HfSiO₄ [C2], at 4 GPa by HSE06@PBE -> calculated smallest direct gap 7.186 eV
GeSi2C3 [P63mc] by DFT (PBEsol) -> density 4.205 g/cm³, mean distance to the nearest neighbour 1.897 Å, lattice constant a 3.129 Å, lattice constant c 15.35 Å, mean distance from the Ge site to its 4 nearest neighbours 1.950 Å
CdZn₂S₃ [P3m1], -3.6% uniaxial strain along [1-100], other dimensions held by DFT (PBE) -> calculated band gap 1.34 eV
TaTiC [P3̄m1] by SCAN -> density of states within about 0.2 eV of the Fermi level 0.773 states/eV per atom